Computed values

optB86b-vdW predicts that tetragonal Y3PtNi2 (space group P4/mmm, #123) has an electronic DOS in a window of about ±0.2 eV centered on the Fermi energy of 0.652 states/eV per atom.

LDA gives tetragonal BaGa3Al4 (space group P4/mmm, #123) an electronic DOS in a window of about ±0.2 eV centered on the Fermi energy of 0.225 states/eV per atom.

rVV10 predicts that trigonal VSnS2Se2 (space group P-3m1, #164) (under biaxial strain of -2% in the (0001) plane) has an electronic DOS in a window of about ±0.2 eV centered on the Fermi energy of 0.285 states/eV per atom, a near-EF spin polarization of 68.40 %, a highest spin moment of any atom of 1.158 μB, a total energy per atom referenced to zero strain of 7.644 meV atom⁻¹ and a half-trace of the in-plane stress tensor (compression negative) of -2.813 GPa.

GGA-PBEsol gives cubic Mn2FeAl (space group F-43m, #216) (remark: doubtful) an electronic DOS in a window of about ±0.2 eV centered on the Fermi energy of 1.169 states/eV per atom, an average Fermi velocity of 1.130 10⁵ m/s, a near-EF spin polarization of 91.33 %, a shear modulus (VRH average) of 81.20 GPa, a polycrystalline Young's modulus (Hill) of 211.0 GPa and an elastic modulus C11 of 234.2 GPa.